Calculated properties

With r²SCAN, we obtain for Al on Si's site near the interface of nitrided SiO2 on 4H-SiC(11-20) (2.1 Å into the 4H-SiC from interface 1) (remark: one site in one model; shallow levels aren't counted) a stable charge state at the VBM of 4H-SiC of 0.00 e and a lowest-formation-energy charge state at the 4H-SiC conduction band minimum of -1 e.